Computed values

With DFT-PBE, we obtain for Pd3RuPt2Si3 in Amm2 (remark: doubtful: it includes the strain energy of another functional's geometry) a formation enthalpy of -0.60 eV per atom.

With DFT-PBEsol, we obtain for orthorhombic Ta3TiZn2Si2 in Fmm2 a formation enthalpy of -0.23 eV per atom.

With PET-MAD-S 1.6 (machine-learned potential), we obtain for orthorhombic CuIn4 in Ccce a formation enthalpy of -0.02 eV per atom.

With DFT-PBEsol, we obtain for K5AuAsP in P63mc a formation enthalpy of -0.40 eV per atom.

With DFT (LDA), we obtain for a sheet of Mo2Te3S in Cm (1 layer) (remark: doubtful: it includes the strain energy of another functional's geometry) a formation enthalpy of -0.35 eV per atom.

Calculations on trigonal Ga4In4AsP3Sb4 in P3m1 with PET-OMat-S+D3(BJ) (machine-learned potential) yield a formation enthalpy of -0.14 eV per atom.

Calculations on orthorhombic GeSi5 in Imm2 with LAK (remark: doubtful: it includes the strain energy of another functional's geometry) yield a formation enthalpy of 0.02 eV per atom.

Calculations on monoclinic SnGe2Si9 in Cm with DFT-PBE (remark: doubtful: it includes the strain energy of another functional's geometry) yield a formation enthalpy of 0.06 eV per atom.

With DFT-PBEsol, we obtain for orthorhombic NiSb2 in Pnnm a formation enthalpy of -0.23 eV per atom. Experimentally, NiSb2 (Pnnm) has a formation enthalpy of -74.1 kJ/mol (ε).

With DFT-PBEsol, we obtain for rhombohedral CdAl in R-3m a formation enthalpy of 0.10 eV per atom.

With DFT-PBE, we obtain for orthorhombic HfTiCSi in Pmc2_1 a formation enthalpy of -0.37 eV per atom.

With MS2, we obtain for Co2SbAsS2 in P21 (remark: doubtful: it includes the strain energy of another functional's geometry) a formation enthalpy of -0.52 eV per atom.

With PBE+D3, we obtain for monoclinic BiSb3STe5 in Cm (remark: doubtful: it includes the strain energy of another functional's geometry) a formation enthalpy of -0.11 eV per atom.

Calculations on cubic ZrSiO4 in F-43m with DFT-PBE yield a formation enthalpy of -3.04 eV per atom. In experiments on ZrSiO4 (phase not stated), the formation enthalpy is -2036 kJ/mol, or -3.517 eV/atom (298 K).

Calculations on trigonal TaMoN2 in P-3m1 with DFT-PBE yield a formation enthalpy of -0.67 eV per atom.

With SevenNet-l3i5 (machine-learned potential), we obtain for trigonal Bi6Te5Se in P3m1 (remark: doubtful: it includes the strain energy of another functional's geometry) a formation enthalpy of -0.21 eV per atom.

Calculations on AlInGa2Sb4 in Cm with DFT-PBEsol yield a formation enthalpy of -0.08 eV per atom.

With DFT-PBEsol, we obtain for orthorhombic ordered NbAs0.5P0.5 in Imm2 (remark: doubtful: it includes the strain energy of another functional's geometry) a formation enthalpy of -0.89 eV per atom.

With optB88-vdW, we obtain for rhombohedral Co3Ni2Si10 in R-3m (remark: doubtful: it includes the strain energy of another functional's geometry) a formation enthalpy of -0.33 eV per atom.

Calculations on monoclinic HfTaSSe3 in Cm with rev-vdW-DF2 (remark: doubtful: it includes the strain energy of another functional's geometry) yield a formation enthalpy of -1.18 eV per atom.

Calculations on tetragonal ordered CdS0.6Te0.4 in I-4m2 with PBE+D4 (remark: doubtful: it includes the strain energy of another functional's geometry) yield a formation enthalpy of -0.55 eV per atom.

With DFT-PBE, we obtain for trigonal Cd8Se3STe4 in P3m1 (remark: doubtful: it includes the strain energy of another functional's geometry) a formation enthalpy of -0.51 eV per atom.

Calculations on a sheet of AlGa3P2Br2 with SevenNet-l3i5 (machine-learned potential) yield a formation enthalpy of -0.39 eV per atom.

Calculations on Ba2CaPbNb4O12 in I4/mmm with DFT-PBEsol yield a formation enthalpy of -2.70 eV per atom.